{"formula": "amorphous Ru50Ti50 with one Ru atom replaced by Mo", "case": "site average", "xc": "PBEsol on r2SCAN geometries", "remark": "not checked against measurements; a learned potential made the glass; sites were chosen for an easy hop of the host's atom", "impurity–vacancy binding energy with a neighboring V_Ru (positive values mean attraction) [eV]": -0.13, "jump barrier into an adjacent ruthenium vacancy [eV]": 0.53}
{"formula": "reaction IrO(chd)* → Ir(chd)* + O* on Ir(111)", "case": "chd: 1,3-cyclohexadiene", "xc": "RPBE//rev-vdW-DF2", "remark": "this method puts whole depositions too far uphill", "reaction energy with each species adsorbed separately [eV]": -0.73}